Simulation summary

When rhombohedral Rb2KCu3Bi2 in R-3m, no. 166 is calculated with DFT (PBEsol), the lowest zone-centre optic mode frequency (negative when imaginary) is -55.32 1/cm, the strong-absorption edge at α = 10 × 10⁴ cm⁻¹ is 1.593 eV, the 589 nm reflectivity is 45.19 %, the real refractive index (589 nm) is 4.133, the absorption index k at 589 nm is 1.953 and the real refractive index (193 nm) is 0.853.
When hexagonal MgCuSe2 in P-6m2, no. 187 is calculated with PET-MAD-S 1.6 (machine-learned potential), the lowest zone-centre optic mode frequency (negative when imaginary) is 59.69 1/cm.
When tetragonal BaMgAl3 in I-4m2, no. 119 is calculated with hybrid DFT (HSE06), the lowest zone-centre optic mode frequency (negative when imaginary) is 110.8 1/cm.
When cubic CoNi3Se4 in P-43m, no. 215 is calculated with MACE-MPA-0 (machine-learned potential), the lowest zone-centre optic mode frequency (negative when imaginary) is 65.97 1/cm.
When hexagonal V2PtPdGa2 in P-6m2, no. 187 is calculated with SevenNet-l3i5 (machine-learned potential) (remark: not the ground state), the lowest zone-centre optic mode frequency (negative when imaginary) is 52.26 1/cm.
When orthorhombic HfTa3Nb4 in Cmmm, no. 65 is calculated with MACE-MPA-0 (machine-learned potential), the lowest zone-centre optic mode frequency (negative when imaginary) is 73.14 1/cm.
When tetragonal Co4Al3Si in P4/mmm, no. 123 is calculated with DFT (PBEsol), the lowest zone-centre optic mode frequency (negative when imaginary) is 127.3 1/cm.
We ran PET-MAD-S 1.6 (machine-learned potential) on In3Bi6SbAs2 in C2/m and found that its lowest zone-centre optic mode frequency (negative when imaginary) is -35.33 1/cm.
When AgNCO in R3m is calculated with hybrid DFT (HSE06), the lowest zone-centre optic mode frequency (negative when imaginary) is 55.33 1/cm.
When rhombohedral Gd2Rh3Al in R-3m, no. 166 is calculated with hybrid DFT (HSE06), the lowest zone-centre optic mode frequency (negative when imaginary) is 83.02 1/cm.
We ran DFT (PBEsol) on Ba2Lu2O5 in P4/mmm and found that its lowest zone-centre optic mode frequency (negative when imaginary) is -34.19 1/cm, its one-third of the trace of the high-frequency dielectric tensor is 4.445, its polarization-averaged long-wavelength refractive index is 2.108 and its birefringence Δn (n_e − n_o) is 0.033.
We ran rVV10 on monoclinic C3H3BrN2S3 in P2_1/m, no. 11 and found that its lowest zone-centre optic mode frequency (negative when imaginary) is 10.77 1/cm.